Computed values

Calculations on tetragonal water (H2O) (P42nm, no. 102) (uniaxial strain ∥ [001]: +3.6%, transverse dimensions constant) with GLLB-SC yield a me* of 0.51 m_e. With MACE-MPA-0 (machine-learned potential), we obtain for orthorhombic V2SnSiO8 (Imm2, no. 44) a Hill-averaged shear modulus GH of 101.3 GPa, a VRH-averaged elastic modulus E of 264.3 GPa, a Poisson's ratio (Voigt–Reuss–Hill average) of 0.304, a longitudinal sound speed in the polycrystalline material of 8.435 km s⁻¹, a vt (polycrystal) of 4.476 km s⁻¹ and an elastic-constant Debye temperature TD of 684.4 K.